DFT results

a-InGaZnO (In:Ga:Zn = 2:1:2), O atom (bonded to 3 In; 3.37 Å from the defect) at an O vacancy (charge 0; the missing O was bonded to 3 In and 1 Ga; nearest metals Ga at 1.8 Å, In at 2.0 Å, In at 2.4 Å, In at 2.5 Å and Ga at 3.5 Å) | r2SCAN (remark: not checked against measurements; a learned potential made the glass; with the core hole its sign may differ) | initial-state oxygen 1s core-electron binding energy minus its mean value in the film without defects: 0.07 eV | initial-state O 1s core-level binding energy shift relative to the same atom in the defect-free structure: 0.22 eV
a-InGaZnO (In:Ga:Zn = 2:1:3), O atom (bonded to 1 In, 1 Ga and 2 Zn; 2.82 Å from the defect) at interstitial H (charge +1; as a hydroxyl; nearest metals Zn at 2.5 Å, Zn at 2.5 Å, In at 2.7 Å, Zn at 2.7 Å and In at 3.0 Å) | HSE06 on r²SCAN geometries (remark: such values missed their lab check; a learned potential made the glass; the sign means little, as η is near 1) | ¹⁷O quadrupole coupling C_Q (eQV_zz/h): -3.83 MHz
gaseous Mo(NtBu)2Br2, name: dibromobis(tert-butylimido)molybdenum | binary-encounter-Bethe (BEB) theory on Hartree-Fock orbitals with an ωB97M-V threshold (remark: not checked against measurements; Hartree-Fock's electronic state may differ from DFT's) | k_ion (Maxwellian electrons, kBT = 2 eV): 9e-16 m³/s | k_ion (Maxwellian electrons, kBT = 3 eV): 7.1e-15 m³/s | k_ion (Maxwellian electrons, kBT = 5 eV): 4.6e-14 m³/s | k_ion (Maxwellian electrons, kBT = 10 eV): 2.4e-13 m³/s
Al in place of one Si atom 4.5 Å below the Si-terminated hexagonal MoSi2(10-11) surface | rev-vdW-DF2 | height h of Al above the top atoms of the bare surface: -4.53 angstrom | displacement Δr of Al from its nominal lattice site: 0.01 angstrom | d_min(Al–Si): 2.56 angstrom | d_min(Al–Mo): 2.61 angstrom | AIM atomic charge q_Al: 1.67 e | largest shift in a host atom's position: 0.06 angstrom
monoclinic Al7InN8 [Cm], substitutional zirconium on the indium site (Zr_In), atomically ordered alloy, each species in equilibrium with its pure elemental phase | r²SCAN with HSE06 band edges (remark: not checked against measurements) | formation energy (EF = Eg/2): -3.21 eV | equilibrium charge state for a mid-gap Fermi level: 1 e
clean W(110), Hf atom (in C6H18HfN3; bonded to 3 N, and to 2 W of the surface) of the adsorbed product of the step Hf(NMe2)4 → Hf(NMe2)3* + NMe2*, adsorbed at a surface density of 0.88 × 10¹⁴ per cm² | r²SCAN ΔSCF on r²SCAN+rVV10 geometries (remark: its lab check passed, but had no case like this; its calibration, in a metal, may not carry over; the product may have lower forms; less sure for a transition metal in a compound) | Hf 4f7/2 core-level binding energy relative to EF (calibrated against one experimental peak): 14.84 eV
(Be, Ta) co-doped anatase TiO2 (1 Be_Ti + 2 Ta_Ti in 8 f.u.), minimum-energy configuration among those examined, symmetry P1, at zero applied stress | r²SCAN+rVV10 (remark: not checked against measurements) | ⟨Ta–X⟩ bond length: 1.966 angstrom | effective coordination number (ECN) of tantalum: 5.8 | ⟨Ti–X⟩ bond length: 1.946 angstrom | effective coordination number (ECN) of titanium: 5.9 | ⟨Be–X⟩ bond length: 1.580 angstrom | effective coordination number (ECN) of beryllium: 3
(102)-oriented orthorhombic PtSi surface [Pnma], outer planes as cut: Si/Pt/Si2/Pt at depths of 0.0/0.1/0.4/0.7 Å, axes: 5.7 × 3.6 × 6.0 Å | rev-vdW-DF2 (remark: not checked against measurements) | work function: 5.0 eV; vs experiment: PtSi (Pnma): work function 4.97 eV
Cl-terminated Si(001)-(2×1), neutral Ge atom on Si's site, in-plane supercell area 2.36 nm² | rev-vdW-DF2//r²SCAN+rVV10 (remark: r2SCAN+rVV10 missed its lab check) | segregation energy to the 6th atomic layer from the 9th (negative = energetically favored): 0.00 eV
amorphous phase of InGaZnO4 (270 K/ps quench), In atom (bonded to 6 O at 2.08 to 2.49 Å), defect-free quenched configuration #4 | HSE06 on r²SCAN geometries (remark: such values missed their lab check, which had only other elements; a learned potential made the glass) | nuclear quadrupole interaction constant C_Q(¹¹⁵In): -211 MHz
zinc blende GaSb, substitutional nickel on the gallium site (Ni_Ga) | DD-RSH-CAM (remark: this charge state isn't settled) | shortest Ni–Sb separation, defect charge -1: 2.62 angstrom | displacement of Ni from the lattice site in charge state -1: 0.07 angstrom
cubic AlIr [Pm-3m], randomly located iridium vacancy defects (V_Ir), 11.8 defects per 100 lattice sites, i.e. 24% of the Ir sublattice | PBEsol | typical Ir–Ir nearest-neighbor distance: 2.92 angstrom | typical separation of Ir from its nearest Al neighbour: 2.53 angstrom | typical Al–Al nearest-neighbor distance: 2.84 angstrom